| Crystal | Symmetry | Case | Functional | Remark | Result | experiment |
|---|---|---|---|---|---|---|
| Fe9Al13Ge2 | P2/m | - | DFT (r2SCAN) | - | volume per atom 12.5 Å^3/atom | - |
| Mn3Os3Ga2 | P-4m2 | - | DFT (r2SCAN) | with spin-orbit coupling | formation energy with respect to competing phases 53 meV/atom | - |
| V2Au3P3 | P-62m | - | r2SCAN+rVV10 | the magnetic order is undecided | total magnetic moment per atom 0.00 μB/atom | - |
| TiMoF8 | P-3 | - | r2SCAN+U+rVV10 | - | formation energy from the elements -3.12 eV atom⁻¹ | - |
| CaCeBiAuO6 | Pm | - | DFT (r2SCAN) | - | B_0 98 GPa | - |
| Zr3MnCo2O | Fd-3m | - | DFT (r2SCAN) | - | shear modulus of elasticity 88 GPa; modulus of elasticity 224 GPa | - |
| MnPdPt | Pnma | - | DFT (r2SCAN) | - | B_0 179 GPa | - |
| Sr3GaO2 | Pmmn | - | DFT (r2SCAN) | - | total magnetic moment per atom 0.00 μB/atom | - |
| VZn2 | P6/mmm | - | PBEsol+DMFT at 600 K with a fixed double counting | - | spectral weight on magnetic ions normalised to the total at the poorer edge of the DMFT energy gap, assigned 0 if there is no gap or a broad band sets it 0.00 % | - |
| NbRuWTe6 | P21 | - | r2SCAN+rVV10 | - | volume per atom 26.3 Å^3/atom | - |
| In2C | P-3 | - | DFT (r2SCAN) | - | formation energy from the elements 0.05 eV atom⁻¹ | - |
| Mn3Fe9O16 | Pm | - | r2SCAN+U | - | shear modulus of elasticity 65 GPa; modulus of elasticity 173 GPa | - |
| Sb2TeS2 | P2/c | - | optB86b-vdW | - | formation energy from the elements -0.13 eV atom⁻¹ | - |
| Zn2AuInO4 | R-3m | (10-17) surface | DFT (r2SCAN) | - | specific surface energy 1.09 J/m^2 | - |
| FePt6Cu | Fm-3m | double counting: fixed, bands: r2scan, kelvin: 600 | r2SCAN+DMFT at 600 K with a fixed double counting, paramagnetic | - | paramagnetic DMFT band gap 0.0 eV; largest PM-state long-lived site magnetic moment along one axis calculated with DMFT 2.81 μ_B; largest instantaneous local magnetic moment along one axis from DMFT 2.99 μ_B | - |
| Ca3ScAlSb4 | R3c | - | r2SCAN+rVV10 | - | volume per atom 29.0 Å^3/atom | - |
| SnGeSe2 | Pmc21 | - | r2SCAN+rVV10 | - | total magnetic moment per atom 0.00 μB/atom | - |
| Cr3Se4 | R-3 | - | DFT (r2SCAN) | - | density ρ 4.99 g/cc; formation energy with respect to competing phases 113 meV/atom; cohesion energy 3.65 eV atom⁻¹ | Cr3Se4 (monoclinic, NiAs-related, C2/m): density 5.818 g/cm³ (X-ray density, X-ray diffraction) |
| NiMnPtO5 | Cc | - | r2SCAN+U | - | volume per atom 10.2 Å^3/atom | - |
| ZnIr2W2O10 | P42/mnm | - | B3LYP | - | formation energy from the elements -1.67 eV atom⁻¹ | - |
| In3C2F | P-1 | - | DFT (r2SCAN) | - | formation energy from the elements -0.59 eV atom⁻¹ | - |
| Hf3Ti2Co2Pd13 | P4/mmm | - | DFT (r2SCAN) | the magnetic order is undecided | total magnetic moment per atom 0.00 μB/atom | - |
| GaRuO4 | P21212 | - | DFT (r2SCAN) | - | volume per atom 10.2 Å^3/atom | - |
| TiW4SiB2 | I4/mcm | (310) face | DFT (r2SCAN) | - | work function φ 4.41 eV | - |